With r2SCAN+rVV10, we obtain for Ba3PdO in C2/c an average Bader charge of Ba of 1.10 e, an average Bader charge of Pd of -1.82 e and an average Bader charge of O of -1.49 e.
Calculations on La<sub>2</sub>AlSn in Amm2 with DFT (r2SCAN) yield an ω<sub>p</sub> of 2.47 eV, a root mean square (RMS) electron velocity on the Fermi surface of 3.93 ×10⁵ m/s, a ρλ of 34.4 ×10⁻¹⁶ Ω m², a min. plasma freq. of 1.67 eV, a largest principal value of ω<sub>p</sub> of 3.47 eV and a ρλ product along the best axis of 17.8 ×10⁻¹⁶ Ω m².